Compound  Symmetry  System  Functional  Result
TiNbSi4  No. 22  (001) plane strained biaxially by -0.75%  PBEsol  electronic density of states near the Fermi level (within about 0.2 eV) 0.259 states/eV per atom; strain-induced change in total energy 2.042 meV per atom; half-trace of the in-plane stress tensor (compression negative) -2.900 GPa
SrFe2ZrO6  No. 44  (001) plane strained biaxially by +0.5%  PBEsol  electronic density of states near the Fermi level (within about 0.2 eV) 0.534 states/eV per atom; spin polarisation near the Fermi level -75.34 %; largest single-site spin moment (m_max) 2.616 Bohr magnetons; strain-induced change in total energy 0.320 meV per atom; half-trace of the in-plane stress tensor (compression negative) 1.228 GPa